{"compound": "Cu in place of one Ni atom 5.0 Å below the Ni/Si-terminated NiSi(010) surface", "system": "axes b < a < c", "method": "rev-vdW-DF2", "remark": "this method missed its lab check on pure metals", "substitution energy (Cu taken from solid Cu, Ni returned to ferromagnetic solid Ni) [eV]": 1.28}
{"compound": "Al-terminated RuAl(100) slab with Ta substituted at one Al site 5.8 Å below the surface", "method": "RPBE on rescaled rev-vdW-DF2 geometries", "remark": "the same calculation in rev-vdW-DF2 missed its lab check on pure metals", "substitution energy (Ta taken from solid Ta, Al returned to solid Al) [eV]": -0.49}
{"compound": "Ge_Rh defect 1.8 Å below the Rh(100) surface", "method": "RPBE on rescaled rev-vdW-DF2 geometries", "remark": "the same calculation in rev-vdW-DF2 missed its lab check on pure metals", "substitution energy (Ge taken from solid Ge, Rh returned to solid Rh) [eV]": -0.78, "segregation energy (from the like site 3.7 Å deep, negative if this site is favored) [eV]": -0.19}
{"compound": "single substitutional Hf impurity in the surface plane of Mo(110)", "method": "rev-vdW-DF2", "remark": "this method missed its lab check on pure metals", "substitution energy (Hf taken from solid Hf, Mo returned to solid Mo) [eV]": -1.11, "segregation energy (from the like site 4.4 Å deep, negative if this site is favored) [eV]": -0.61}